Q: What does r2SCAN+rVV10 give for Bi<sub>2</sub>Mg in #63?
A: The real part of the dielectric function at 633 nm is -6.8 and the Im(ε) at 633 nm is 17.